DFT results

kesterite ZnAg2SiS4 was studied in HSE06, where its min[E_CB2(k) − E_CB1(k)] for k near the CBM (HSE06, up to 5 eV) equals 0.79 eV.